SnCdCuCs₄As in No. 51; r2SCAN; formation energy: -0.3 eV per atom
Cs2MgCl4 in Pnma; r2SCAN; bulk modulus: 12 GPa